Calculated properties

compound	system	functional	remark	result
the aqueous cleavage of the Si-H bond of Si(OSiH3)(SiH3)(OH)-H (a cluster model of silicon with oxygen) by HF2⁻	3 further explicit waters, etchant at 1 mol/L, associative path	PBE0-D3(BJ)/SMD//B3LYP-D4	this method missed its lab check; the change with temperature is unreliable	log10 of the Eyring rate per bond in s⁻¹ (80 °C, 1 mol/L of etchant) 4.1
aqueous cleavage of the Si-O bond of Si(OH)F2-OH by OH⁻	explicit solvation by 3 further H2O, 1 mol dm⁻³ etchant, by an associative mechanism	LC-ωPBE-D3(BJ)/SMD//B3LYP-D4	this method missed its lab check; the change with temperature is unreliable	log10 of the Eyring rate per bond in s⁻¹ (80 °C, 1 mol/L of etchant) 1.9
hydrolysis of the Si-Si bond in SiH2(OH)-Si(SiH3)3 (a cluster model of silicon) in aqueous solution	direct reaction in pure water with 3 more waters included explicitly, no intermediate adduct	LC-ωPBE-D3(BJ)/SMD//B3LYP-D4	this method missed its lab check; the change with temperature is unreliable	log10 of the Eyring rate per bond in s⁻¹ (80 °C, in pure water) -1.0; log10 of the Eyring rate per bond in s⁻¹ (160 °C, in pure water) 0.3
rupture of the Si–O bond of Si(OH)3-OSiH3 (a molecular model of SiO2) by F⁻-assisted water attack in aqueous medium	explicit solvation by 3 further H2O, 1 mol dm⁻³ etchant, by an associative mechanism	DLPNO-CCSD(T)/CBS//B3LYP-D4 plus ωB97M-V/SMD solvation	this method missed its lab check; the change with temperature is unreliable	log10 of the Eyring rate per bond in s⁻¹ (80 °C, 1 mol/L of etchant) -0.2
Si–C bond cleavage in Si(OH)3-CH2SiH3 (SiC or SiCO cluster model) via acid hydrolysis with H3O⁺ in water	dissociative reaction path, 1 M etchant, 2 added explicit waters	r2SCAN-D4/SMD//B3LYP-D4	this method missed its lab check; the change with temperature is unreliable; probably too high, as the hydronium must stay beside the bond	log10 of the Eyring rate per bond in s⁻¹ (80 °C, 1 mol/L of etchant) -8.6; log10 of the Eyring rate per bond in s⁻¹ (160 °C, 1 mol/L of etchant) -6.3
the aqueous cleavage of the Si-Cl bond of Si(OSiH3)2(OH)-Cl (a cluster model of SiO2 with leftover Cl) by HF	3 further explicit waters, etchant at 1 mol/L, associative path	ωB97M-V/C-PCM//B3LYP-D4	this method missed its lab check; the change with temperature is unreliable	log10 of the Eyring rate per bond in s⁻¹ (80 °C, 1 mol/L of etchant) 3.6
aqueous cleavage of the Si-F bond of Si(OSiH3)(OH)2-F (a cluster model of fluorinated SiO2) by OH⁻	explicit solvation by 3 further H2O, 1 mol dm⁻³ etchant, by an associative mechanism	DLPNO-CCSD(T)/CBS//B3LYP-D4 plus ωB97M-V/SMD solvation	this method missed its lab check; the change with temperature is unreliable	log10 of the Eyring rate per bond in s⁻¹ (80 °C, 1 mol/L of etchant) 4.5
aqueous oxidation of the Si-H bond of Si(OSiH3)3-H (a cluster model of silicon's native oxide) by H2O2 with NH3	stepwise oxidation mechanism, with 3 additional explicit waters, etchant as a preformed complex at 1 M	r2SCAN-D4/SMD//B3LYP-D4	this method missed its lab check; the change with temperature is unreliable	log10 of the Eyring rate per bond in s⁻¹ (80 °C, 1 mol/L of preassociated etchant) 2.3
Si-Si scission by HF(aq) (Si model cluster: SiH2(OH)-SiH2OH)	explicit solvation by 3 further H2O, 1 mol dm⁻³ etchant, by an associative mechanism	ωB97M-V/C-PCM//B3LYP-D4	this method missed its lab check; the change with temperature is unreliable	log10 of the Eyring rate per bond in s⁻¹ (80 °C, 1 mol/L of etchant) 2.0
hydrolysis of the Si-Si bond in Si(OH)3-SiH3 (a cluster model of silicon) in aqueous solution	associative route in pure H₂O, 3 explicit waters in addition to the reactants	PBE0-D3(BJ)/SMD//B3LYP-D4	this method missed its lab check; the change with temperature is unreliable	log10 of the Eyring rate per bond in s⁻¹ (80 °C, in pure water) -2.5; log10 of the Eyring rate per bond in s⁻¹ (160 °C, in pure water) -1.3
H2PO4⁻-mediated Si–O bond scission in the SiO2 model cluster Si(OH)2F-OSiH3 in water	explicit solvation by 3 further H2O, 1 mol dm⁻³ etchant, by an associative mechanism	PBE0-D3(BJ)/SMD//B3LYP-D4	this method missed its lab check; the change with temperature is unreliable	log10 of the Eyring rate per bond in s⁻¹ (80 °C, 1 mol/L of etchant) 4.5; log10 of the Eyring rate per bond in s⁻¹ (160 °C, 1 mol/L of etchant) 4.2
aqueous cleavage of the Si-O bond of Si(OH)-O at a corner of the prism Si6O9, on the edge between its two triangles, whose other corners bear H (a cluster model of SiO2) by OH⁻	explicit solvation by 3 further H2O, 1 mol dm⁻³ etchant, by an associative mechanism	ωB97M-V/C-PCM//B3LYP-D4	this method missed its lab check; the change with temperature is unreliable	log10 of the Eyring rate per bond in s⁻¹ (80 °C, 1 mol/L of etchant) 3.2